DFT results

* MgCp2 adsorbed on amorphous HfO2 with 6.7 OH per nm², coverage 0.84 per nm², intact: r2SCAN+rVV10 (remark: partly dissociated, with a bond stretched by over 18%; one small patch, and a learned potential made the glass) shortest bond from adsorbate Mg to surface O 2.03 Å, largest change in Mg-C bond length on adsorption 1.411 Å, largest change in C-C bond length on adsorption -0.015 Å